{"formula": "HCl on unpassivated, bare Cu(100)", "case": "intact molecule, surface coverage 0.99 nm^-2", "xc": "r2SCAN+rVV10", "remark": "at best metastable, as a reacted form is lower in r2SCAN+rVV10", "shortest adsorbate–surface Cl–Cu distance [Å]": 2.77, "largest Δr(Cl–H) upon adsorption [Å]": 0.022}